DFT results

NbRhCoGa [No. 119], tin incorporated on the gallium sublattice (Sn_Ga), doped with 12.5% tin / r²SCAN / density of states within about 0.4 eV of the Fermi energy 0.578 states/eV per atom
MgPtZn [No. 216] / r²SCAN+D3(BJ)-ATM (remark: doubtful) / density of states within about 0.4 eV of the Fermi energy 0.326 states/eV per atom
RhPtNiAl3 [No. 99], neutral nitrogen interstitial (N_i), simulation box of 24 atoms / WC / density of states within about 0.4 eV of the Fermi energy 0.355 states/eV per atom
SrRh2P2 [No. 139] / r²SCAN / density of states within about 0.4 eV of the Fermi energy 0.634 states/eV per atom
Mg2ZrRh [No. 216], neutral rhodium-site vacancy (V_Rh), simulation box of 32 atoms / HSE / density of states within about 0.4 eV of the Fermi energy 0.618 states/eV per atom
W (tungsten) / TPSS / density of states within about 0.4 eV of the Fermi energy 0.498 states/eV per atom
MgGa2 [I4/mmm], Zn substituting for Mg, 1 in 9 / r²SCAN+D4 / density of states within about 0.4 eV of the Fermi energy 0.357 states/eV per atom
Fe4CoNi3B4 [No. 38] / r²SCAN / density of states within about 0.4 eV of the Fermi energy 0.591 states/eV per atom / spin polarization P close to the Fermi level -48.78 % / largest atomic spin magnetic moment 2.425 μB
AuNiBi [No. 216] / OFR2 / density of states within about 0.4 eV of the Fermi energy 0.502 states/eV per atom
HfZrNb2N4 [No. 187], boron incorporated on the nitrogen sublattice (B_N) (next to 3 Nb and 3 Zr), site fraction 1/16 / BEEF-vdW / density of states within about 0.4 eV of the Fermi energy 0.383 states/eV per atom
Lu4Se3S [No. 221], neutral lutetium-site vacancy (V_Lu) (next to 2 S and 4 Se), simulation box of 32 atoms / r²SCAN+D4 / density of states within about 0.4 eV of the Fermi energy 0.402 states/eV per atom
Hf7ZrN8 [P-1], neutral N vacancy (site 1 of 4), 32-atom cell / HSE03 / density of states within about 0.4 eV of the Fermi energy 0.276 states/eV per atom
AuAgCu2 [No. 47], neutral copper-site vacancy (V_Cu), simulation box of 32 atoms / optPBE-vdW / density of states within about 0.4 eV of the Fermi energy 0.271 states/eV per atom
MgNiAu6 [No. 123], copper incorporated on the nickel sublattice (Cu_Ni), site fraction 1/4 / HSE / density of states within about 0.4 eV of the Fermi energy 0.289 states/eV per atom
Y2CuAl7 [No. 99], neutral aluminum-site vacancy (V_Al) (site 1 of 5), simulation box of 30 atoms / LDA / density of states within about 0.4 eV of the Fermi energy 0.347 states/eV per atom
Ti5Te4 [No. 87], manganese incorporated on the titanium sublattice (Mn_Ti) (12-fold site), doped with 20% manganese / WC / density of states within about 0.4 eV of the Fermi energy 0.757 states/eV per atom / spin polarization P close to the Fermi level 8.46 % / total spin magnetic moment of the cell 1.497 μB / largest atomic spin magnetic moment 2.036 μB